Calculated properties

hcp Rh [P63/mmc] by r2SCAN meta-GGA → L* 90, a* value 1, color parameter b* 1, C* (CIELAB color) 2
rhombohedral Ag2Pd7Ca3 [R-3m, No. 166] by r2SCAN meta-GGA → L* 82, a* value 1, color parameter b* 8, C* (CIELAB color) 8
Mg8Ag2Ga [Immm] by r2SCAN meta-GGA → L* 91, a* value -1, color parameter b* -1, C* (CIELAB color) 2
rhombohedral Sn2Ag2Mg2Ba [R-3m, No. 166] by r2SCAN meta-GGA → L* 74, a* value -1, color parameter b* -4, C* (CIELAB color) 4
BaAg3S3 [P63/m] by r2SCAN+rVV10 → L* 39, a* value -3, color parameter b* -12, C* (CIELAB color) 12
TiVMoRh [F-43m] by r2SCAN meta-GGA → L* 85, a* value 1, color parameter b* 0.00, C* (CIELAB color) 1
LaMoMnSi2 [I-4m2] by r2SCAN meta-GGA → L* 76, a* value 0.00, color parameter b* 1, C* (CIELAB color) 1
Ta3WRu [Cmcm] by r2SCAN meta-GGA → L* 83, a* value 0.00, color parameter b* 1, C* (CIELAB color) 1
rhombohedral Y2SeBr2 [R-3m, No. 166] by r2SCAN+rVV10 → L* 66, a* value 10, color parameter b* -18, C* (CIELAB color) 21
rhombohedral Co3Cu3S8 [R-3m, No. 166] by r2SCAN meta-GGA → L* 74, a* value -5, color parameter b* 1, C* (CIELAB color) 6
monoclinic ZnCuP [C2, No. 5] by r2SCAN meta-GGA → L* 74, a* value 1, color parameter b* -3, C* (CIELAB color) 3
Zr2GaSi [Amm2] by r2SCAN meta-GGA → L* 75, a* value 1, color parameter b* 3, C* (CIELAB color) 3
Zr8C2N3 [C2/m] by r2SCAN meta-GGA → L* 71, a* value 5, color parameter b* 0.00, C* (CIELAB color) 5
WC-type MoN [P-6m2, No. 187] by r2SCAN meta-GGA → L* 70, a* value 12, color parameter b* 12, C* (CIELAB color) 17
W2C [Pnnm] by r2SCAN meta-GGA → L* 79, a* value 4, color parameter b* 5, C* (CIELAB color) 6
tetragonal Sn4Au3Ba2Sb [P-4m2, No. 115] by r2SCAN meta-GGA → L* 80, a* value 1, color parameter b* 1, C* (CIELAB color) 2